Calculated properties

1. co-substituted antipolar Pbca-HfO<sub>2</sub> with Ta at a cation fraction of 12.5% and N at an anion fraction of 6.25%, stress-free, Hf<sub>28</sub>Ta<sub>4</sub>O<sub>60</sub>N<sub>4</sub> SQS supercell, one configuration: PBEsol (remark: not checked against measurements) shortest axis of the pseudocubic unit cell 4.974 Å, b<sub>pc</sub> (a<sub>pc</sub> ≤ b<sub>pc</sub> ≤ c<sub>pc</sub>) 5.040 Å, max(a<sub>pc</sub>, b<sub>pc</sub>, c<sub>pc</sub>) 5.204 Å
2. antipolar o-Hf<sub>0.5</sub>Zr<sub>0.5</sub>O<sub>2</sub> (Pbca) with 6.25% La cation substitution compensated by 1.56% vacancies on the O sublattice, epitaxially strained to the (001) plane of the polar phase at -1% biaxial strain, in its own lowest-energy orientation, single Hf<sub>15</sub>Zr<sub>15</sub>La<sub>2</sub>O<sub>63</sub> SQS: PBEsol (remark: not checked against measurements) shortest axis of the pseudocubic unit cell 5.010 Å, b<sub>pc</sub> (a<sub>pc</sub> ≤ b<sub>pc</sub> ≤ c<sub>pc</sub>) 5.127 Å, max(a<sub>pc</sub>, b<sub>pc</sub>, c<sub>pc</sub>) 5.219 Å